Computed values

r2SCAN + Boltzmann transport gives orthorhombic elemental gallium (Ga) in Cmcm (remark: the lattice has imaginary phonons at 295 K in one or more functionals) an EMFP at 295 K, ∥ a (ρλ product / phonon-limited resistivity) of 6.93 nm, a phonon-limited electron mean free path at 295 K along the b axis, calculated as ρλ divided by the phonon-limited resistivity of 8.11 nm, an electron mean free path in the c direction at 295 K, as the ρλ product over the electron-phonon resistivity of 7.22 nm, an a-axis electron mean free path at 295 K (current-weighted average) of 7.44 nm, a current-weighted electron MFP along b at 295 K of 8.64 nm and a current-weighted electron MFP along c at 295 K of 8.07 nm. rev-vdW-DF2//r2SCAN+rVV10 gives the reaction C4H10N* → C4H9* + HN* at a full inhibitor layer of butylamine (bound by BuNH2 → C4H10N* + ½ H2; 6.1 per nm²) on clean Cu(111) surface (1.48 nm² cell) (remark: r2SCAN+rVV10 missed its lab check on layers' densities and losses; the products may lie far above their lowest places) an E_rxn, adsorbed final state of 1.61 eV. LDA gives CaTiO3 perovskite containing 1 titanium vacancy and 2 oxygen vacancies per 8 formula units (lowest arrangement found, stress-free, space group P1, pseudocubic axes a ≤ b ≤ c, single domain at 0 K and fixed strain) (remark: the same calculation in r2SCAN+rVV10 missed its lab check; the cell is polar, so this may be a frozen ferroelectric's response; r2SCAN+rVV10 overestimates undoped CaTiO3's permittivity) a large-signal permittivity along c over ±1 MV/cm of 56.7, a field-induced polarisation along c at 1 MV/cm, stiffer sense of 4.80 μC/cm², an energy-storage density W at E = 1 MV/cm (E ∥ c, stiffer polarity) of 2.34 J/cm³, a dielectric polarization induced by a c-axis bias of 1 MV/cm of the softer polarity of 5.06 μC/cm² and a dielectric energy storage density at 1 MV/cm along the more polarizable of the +c and −c directions of 2.49 J/cm³. harmonic transition-state theory on r2SCAN+rVV10//rev-vdW-DF2 predicts that SiH3SiHSiH3(a) → SiH3SiH(a) + SiH3(a) at the Si-terminated TaSi2(10-12) surface (remark: the same calculation in rev-vdW-DF2 missed its lab check on barriers; an adsorbate has partly split; the saddle has no imaginary mode on a rigid slab; the saddle is mainly another motion than the bond's breaking; further bonds break past the saddle) has a log10 k_f(200 °C) in s⁻¹ of 10.2, a log10 k_f(300 °C) in s⁻¹ of 10.6 and a log10 k_f(400 °C) in s⁻¹ of 10.9. r2SCAN gives O-substituted wurtzite AlN (anion-site fraction 6.25%) with compensating cation vacancies (cation-site fraction 2.08%) ((0001) film at +2% biaxial strain, Al47N45O3 cell, single domain) (remark: not checked against measurements) a piezoelectric coefficient e33 of 1.83 C m⁻², a piezoelectric coefficient e31 of -0.54 C m⁻², a piezoelectric coefficient e15 of -0.18 C m⁻² and a substrate-clamped piezoelectric coefficient (e31,f) of -1.15 C m⁻². detailed balance with unit sticking on RPBE//rev-vdW-DF2 gives SiI2 adsorbed on the Si-terminated (10-11) surface of hexagonal MoSi2 (remark: the same calculation in rev-vdW-DF2 missed its lab check on binding energies; the surface itself rearranges) a log10 of the rate constant for desorption in s⁻¹ at 200 °C of 1.0, a log10 of the rate constant for desorption in s⁻¹ at 300 °C of 3.8 and a log10 of the rate constant for desorption in s⁻¹ at 400 °C of 5.8. rev-vdW-DF2//r2SCAN+rVV10 predicts that the reaction Hf(NMe2)4 → HfC8H24N4(H)* (in which the surface's O-H bond parts, with what it took from the surface in brackets; Hf(NMe2)4 = tetrakis(dimethylamido)hafnium) at a full inhibitor layer of butanethiol (bound by BuSH + OH* → C4H9S* + H2O; 3.3 per nm²), less one molecule per cell, on amorphous HfO2 with 6.7 OH per nm² (1.19 nm² cell) (remark: not checked against measurements; from a constrained structure, not a true saddle; one patch of a glass that a learned potential made) has a transition-state energy relative to the separated reactants of -0.71 eV and a TS energy on the inhibited surface relative to that on the uninhibited surface, each at its best site of 1.16 eV. HSE06 ΔSCF on r2SCAN geometries predicts that a Zn atom (neighbours O at 1.92, 2.08 and 2.13 Å; H at 1.63 Å; nearest metal Ga at 3.14 Å; 1.63 Å from the defect) at interstitial H (charge -1; as H on metal; nearest metals Zn at 1.6 Å, Ga at 1.9 Å, Zn at 2.7 Å, Zn at 3.0 Å and Zn at 3.6 Å) in amorphous-phase InGaZnO4 (remark: not checked against measurements; a learned potential made the glass; usually not the lowest form at this charge; without the cell's charged background, about 0.2 eV higher per unit of positive charge) has a Zn 2p XPS binding energy shift vs. the mean over Zn atoms in the defect-free film of 0.06 eV. B3LYP-D4/C-PCM with no outer waters predicts that [Fe(C2H3O2)(H2O)5]⁺ dissolved in water (octahedral, quintet, ligand bound by 1 carboxyl O; ligand, in any protonation state: acetate) has an O–H bond length for the most positively charged H of 0.971 Å, a vibrational ZPE of 450.4 kJ/mol and a number of atoms directly bonded to the iron atom of 6. ωB97X-D3(BJ) predicts that gaseous TaCl4(NH2)⁺ (doublet, cation of: amidotetrachlorotantalum) has a net atomic charge of tantalum in the Hirshfeld scheme of 0.69 e, a Hirshfeld net atomic charge on each chlorine of 0.00 e, a net charge on the amido ligand from Hirshfeld population analysis of 0.30 e, a Hirshfeld spin population on the Ta atom of 0.01, a minimum Cl atomic spin population (Hirshfeld) of 0.01 and a maximum Hirshfeld spin population on a single Cl atom of 0.07. r2SCAN+rVV10 predicts that the reaction O-H* + HfCp(OMe)3 → O-Hf(OMe)3* + CpH (HfCp(OMe)3 = (cyclopentadienyl)trimethoxohafnium) on amorphous Al2O3 with 7.2 OH/nm² (1.11 nm² cell) (remark: crowded by its periodic images; one patch of a glass that a learned potential made; other bonds change too; the slab has a lower form) has a H–C separation at the saddle point for the bond that forms of 1.33 Å, a Hf–O separation at the saddle point for the bond that forms of 2.24 Å, a d_TS(O–H) of the bond cleaved in the reaction of 1.30 Å and a minimum possible magnitude of the transition state's imaginary frequency of 889 cm^-1. rev-vdW-DF2//r2SCAN+rVV10 gives the reaction Cl(g) → Cl(surface) on initially bare Ru(0001), after adsorbing 1.3 Cl per nm² (0.76 nm² cell) (remark: r2SCAN+rVV10 missed its lab check) an avg. reaction energy, zero to current coverage of -3.96 eV. r2SCAN+rVV10 predicts that AlHMe2 adsorbed on amorphous SiO2 with 4.1 OH per nm² (coverage 0.69 per nm², intact) (remark: one small patch, and a learned potential made the glass; the surface is metastable, as it has a lower form; at best metastable, as a reacted form is lower in r2SCAN+rVV10) has a q_ads (Bader, net) of 0.07 e and a ΔE_vac on adsorption of 0.47 eV. r2SCAN ΔSCF on r2SCAN+rVV10 geometries predicts that a C atom (bonded to 2 C and S, and to Mo of the surface) of intact adsorbed PhSH on bare Mo(110) (coverage 0.89 per nm²) (remark: not checked against measurements; at best metastable, as a reacted form is lower) has a core-level C 1s binding-energy shift (relative to C bonded to 2 C and S in gaseous PhSH, after adding the adsorbate-free surface's work function) of -1.78 eV, an initial-state part of the C 1s shift (relative to C bonded to 2 C and S in gaseous PhSH, after adding the adsorbate-free surface's work function) of 1.15 eV and a final-state (screening) part of the C 1s shift (relative to C bonded to 2 C and S in gaseous PhSH, after adding the adsorbate-free surface's work function) of -2.93 eV. PBEsol gives adsorbed atomic O on the (111) surface of Rh in Fm-3m (unreconstructed, with the B step (close-packed, with a triangular microfacet), on the vicinal (332) surface with terraces 12.3 Å wide, one O per 8.0 Å of step, with O at the step, bonded to 1 Rh of the step's edge) a Δz above the unrelaxed step-edge atoms of 1.49 Å, a signed horizontal distance from the ideal, unrelaxed step edge (downhill positive) of 0.85 Å and a minimum O-Rh distance of 1.72 Å. HSE06-D3(BJ)//r2SCAN+rVV10 with a ωB97M-V cluster correction predicts that the reaction H2O(g) → OH* + H* (dissociative adsorption) at two bonded surface atoms (bare Ge and bare Ge) on Ge(110) surface with its remaining dangling bonds terminated by H (1.36 nm² cell) (remark: r2SCAN+rVV10 missed its lab check on barriers) has an activation barrier from the adsorbed state of 1.31 eV, a transition-state energy relative to the separated reactants of 0.57 eV and a reverse reaction barrier of 2.03 eV. transition-state theory on rev-vdW-DF2//r2SCAN+rVV10 predicts that the reaction RuCp2 → C10H9Ru* + H* (by C-H scission, with the H going to the surface's N; RuCp2 = bis(cyclopentadienyl)ruthenium) at a full inhibitor layer of butanethiol (bound by BuSH → C4H9S* + ½ H2; 5.6 per nm²), less one molecule per cell, on clean TiN(100) (1.78 nm² cell, gas at 10 Pa) (remark: not checked against measurements; a higher saddle may lie on the way; an unconfirmed saddle; other bonds change too; the reference layer relaxed to a lower form; with estimated vibrations) has a k_B T² d ln k/dT for the reaction from the adsorbed state at 250 °C of 3.76 eV, a lg(k/s⁻¹) for the reaction starting from the adsorbed state, 250 °C of -23.5, a base-10 logarithm of the reverse rate coefficient in s⁻¹ at 250 °C of 5.3 and a log10 of the site-normalised forward rate (s⁻¹) at 250 °C, reverse step neglected of -32.2. r2SCAN with HSE06 band edges gives substitutional In on the Zr site (In_Zr) in tetragonal zirconium orthosilicate (ZrSiO4) in I4_1/amd (remark: a further charge may be stable; this method missed its lab check) a maximum stable charge state of 0.00 e and a lower end of the stable charge-state range of -1 e. r2SCAN+rVV10 gives wurtzite ZnO containing 8.33 at.% calcium relative to total cations ((0001) film at 0% biaxial strain, one quasi-random Zn44Ca4O48 cell) (remark: not checked against measurements) an open-circuit longitudinal sound velocity along the c axis of 6.23 km/s. ωB97X-D3(BJ) predicts that gaseous TiHCl3⁺ (doublet, rearranged, cation of: trichlorohydridotitanium) has a minimum Cl atomic spin population (Hirshfeld) of 0.00 and a maximum Hirshfeld spin population on a single Cl atom of 0.02. HSE06 gives the complex of Cl with a Ge dangling bond (three Ge neighbors) in the vicinity of the Ge(001)/Al2O3 interface (0.5 Å into the Ge from interface 2, the lower (001) face of Ge against Al2O3) (remark: one site in one model; the site was built around H, so may be tight; a lower structure may be missing; not checked against measurements) a ΔE_pass (molecular Cl2 reference, E_F at Ge midgap, negative if exothermic) of -1.00 eV and a ΔE_rxn for passivation (HCl in, 1/2 H2 out, E_F at Ge midgap, neg. = exothermic) of -0.02 eV. RPBE predicts that substitutional Cu on the Ta site (Cu_Ta) in WC-type tantalum mononitride (remark: not checked against measurements) has a P_min, lowest principal value of the elastic dipole tensor P_ij (P > 0 for expansion) of -10.6 eV, an intermediate eigenvalue of the elastic dipole tensor (positive for lattice expansion) of 1.2 eV and a largest principal value of the elastic dipole tensor (positive for lattice expansion) of 1.2 eV. HSE06 predicts that substitutional Nb on the Ge site (Nb_Ge) in zinc blende Ge0.5Si0.5 in F-43m (ordered model, charge +1, Nb relaxed off the site) (remark: from a small supercell, whose images affect the defect strongly) has a Nb–Si distance for the 3 nearest Si atoms among the neighbors of Nb and of its initial site of 2.46 Å, a spring constant for stretching between niobium and each of the 3 closest silicon atoms adjacent to it or to its initial position of 10.3 eV/Å², a distance r(Nb–Si) to the 4th nearest Si (counting atoms neighbouring Nb or its site before relaxation) of 2.79 Å and a stretching constant k(Nb–Si) for the 4th nearest Si among atoms neighboring Nb or its starting site of 2.9 eV/Å². r2SCAN ΔSCF on r2SCAN+rVV10 geometries gives an N atom (bonded to 2 C and Zr; one of 2 alike) of intact adsorbed ZrCp(NMe2)3 on amorphous Si3N4 bearing 4.3 NH2 groups and 4.3 NH groups per square nanometer (coverage 0.86 per nm²) (remark: its lab check passed, but had no case like this; one small patch, and a learned potential made the glass; the surface is metastable, as it has a lower form; partly dissociated, with a bond stretched by over 18%; a bond of the surface opens) a N 1s core ionization energy (relative to the vacuum level of the surface with no adsorbate, calibrated using one experimental peak) of 402.34 eV, a nitrogen 1s core-electron binding energy shift (ΔCEBE) from the same level in the substrate of 1.32 eV, an initial-state contribution to the substrate-referenced nitrogen 1s binding-energy shift of 1.31 eV and a screening component of the substrate-referenced nitrogen 1s binding-energy shift of 0.01 eV. scalar-relativistic LDA gives the F–La pair (neutral atoms, isolated) (lowest electronic state found, relative to the separate atoms) (remark: not checked against measurements) a pair potential V(r) at r = 0.6 Å of 539.9 eV, a pair potential V(r) at r = 0.7 Å of 328.5 eV, a pair potential V(r) at r = 0.8 Å of 194.4 eV, a pair potential V(r) at r = 0.9 Å of 112.2 eV, a pair potential V(r) at r = 1 Å of 63.55 eV and a pair potential V(r) at r = 1.1 Å of 35.07 eV. PBE0-D3(BJ)//ωB97X-D3(BJ) gives gaseous CrCp2 (name: bis(cyclopentadienyl)chromium) a relative electronic energy of the quintet state (triplet = 0) of 0.22 eV. rev-vdW-DF2 predicts that the reaction CCH2OH* → CH2C* + OH* on Co(0001) (remark: not checked against measurements) has a ΔE_rxn (species adsorbed separately) of -0.79 eV. RPBE on rescaled r2SCAN geometries predicts that H bound to the Al vacancy in cubic AlIr in Pm-3m (H next to 2 Ir) (remark: not checked against measurements; the real crystal is probably full of vacancies, unlike this ideal one) has a binding energy of interstitial hydrogen to the vacancy excluding ZPE (positive for attraction) of 0.84 eV and a H–vacancy binding energy (relative to interstitial H, positive for attraction, with r2SCAN ZPE correction) of 0.86 eV. ωB97X-D3(BJ) gives gaseous SiMe2(NEt2)⁻ (singlet, anion of: (diethylamido)dimethylsilicon) a vibrational zero-point energy of 5.750 eV. PBEsol predicts that wurtzite AlN containing 16.7 at.% scandium relative to total cations ((0001) film at -1% biaxial strain, one quasi-random Al40Sc8N48 cell, uniform polarization reversal through the layered hexagonal structure) (remark: not checked against measurements) has a switching barrier E_b of 364.3 meV per formula unit and an E_reversed − E_initial (dopants fixed in place) of 1.0 meV per formula unit. transition-state theory with Eckart tunneling on ωB97M-V//ωB97X-D3(BJ) predicts that the gas-phase ligand-exchange reaction MoO2Br2 + Al(C2H5)3 → MoO2(C2H5)Br + Al(C2H5)2Br (remark: not checked against measurements; overstated, as the saddle lies below the reactants) has a common logarithm of the limiting high-pressure reaction probability per collision at 100 °C of -2.4, a common logarithm of the limiting high-pressure reaction probability per collision at 200 °C of -3.4, a common logarithm of the limiting high-pressure reaction probability per collision at 300 °C of -4.0 and a common logarithm of the limiting high-pressure reaction probability per collision at 400 °C of -4.4. r2SCAN predicts that a Ga atom (with a share of the trapped electrons; neighbours O at 1.92, 1.92 and 1.97 Å; nearest metal Zn at 2.57 Å; 1.65 Å from the defect) at an O vacancy (charge 0; the missing O was bonded to 1 Ga and 3 Zn; nearest metals Zn at 1.5 Å, Ga at 1.7 Å, Zn at 2.0 Å, Zn at 3.1 Å and Zn at 3.2 Å) in Ga-Zn-O in the amorphous phase (Ga:Zn at. ratio 1:2) (remark: such values missed their lab check; a learned potential made the glass) has a ⁷¹Ga NMR quadrupolar coupling parameter C_Q of -21.7 MHz and a quadrupole asymmetry parameter η of 0.30.